First-principles data

Crystal & Space group & Theory & Total magnetic moment per atom [μB per atom] \\
\hline
LiTa8Mo4N16 & P4/mmm & r2SCAN & 0.00 \\